## MgHg2Te3 (Cmc21)
WC results
hole mass (harmonic mean over directions): 0.147 m_e
shear modulus (Hill average): 11.62 GPa
Young's modulus (Hill average): 31.95 GPa
Poisson's ratio (Hill average): 0.374
longitudinal speed of sound in a polycrystal: 2.992 km/s